Simulation summary

Calculations on an O atom (bonded to 1 In and 2 Ga; 2.44 Å from the defect) at an O vacancy holding one H (charge -1; as H on metal; the missing O was bonded to 1 In, 1 Ga and 1 Zn; nearest metals Zn at 1.5 Å, Ga at 2.0 Å, In at 2.8 Å, In at 3.2 Å and Ga at 3.3 Å) in a-InGaZnO4 cooled at a rate of 270 × 10¹² K/s with r2SCAN meta-GGA (remark: such values missed their lab check; a learned potential made the glass; it may ionize in a larger cell; metals trap two of the electrons, and in HSE06 such forms are almost never as stable as charge +1) yield a ¹⁷O NMR quadrupolar coupling parameter C_Q of 5.42 MHz and a quadrupolar asymmetry parameter ηQ of 0.85.